| crystal | space group | case | method | volume per atom [Å^3/atom] |
|---|---|---|---|---|
| ordered Sc$_{0.5}$Al$_{0.5}$N | P4/mmm, no. 123 | under biaxial strain of +1.6% in the (001) plane | N12 | 10.0 |
| Y$_{2}$ZrN$_{3}$ | P$\bar{3}$m1, no. 164 | at a pressure of 8 GPa | r2SCAN meta-GGA | 13.1 |